DFT-HSE06 run on SrAg2SiS4 (I222) finished: calculated Eg^dir = 2.14 eV
DFT-r2SCAN run on Sc3PdCu8 (P3m1) finished: shear modulus G = 50 GPa, elastic modulus = 134 GPa
r2SCAN with the gap of HSE06, with independent particles run on rubidium tellurite (C2/m) finished: extinction coefficient κ of the film at a wavelength of 532 nm = 0.00, thin-film refractive index (n) at λ = 532 nm = 1.71
Meep, on r2SCAN run on NbMoTe4 (P-6m2), gap: HSE06, wavelength: 365, period: 100, width: 30, height: 150 finished: WGP extinction ratio at 365 nm = 36.5 dB, TM transmittance of the wire-grid polarizer at 365 nm = 62 %